Calculated properties

DD-PBE0 on HSE06 geometries gives the P_O defect in magnesium oxide (space group Fm-3m) (charge 0, spin 1/2, about D3d symmetry, nucleus: Mg with 6 O at 2.09 to 2.12 Å, 3.61 Å from the atom with the most spin, mean of 2 alike) a C_Q(²⁵Mg) of 0.51 MHz and a site spin magnetisation (Voronoi-cell integration) of -0.002 electrons.